a Wulff-shaped particle of tetragonal (P42/nmc) HfO2, with water at a chemical potential of -1.5 eV from a free molecule's energy at 0 K, from bulk and surface energies alone
functional: one-shot HSE06 on r2SCAN+rVV10 orbitals and geometries
remark: the same calculation in r2SCAN+rVV10 missed its lab check; rough under about 2 nm
equivalent sphere diameter below which it is more stable than the monoclinic (P21/c) phase (at that phase's density): 0.92 nm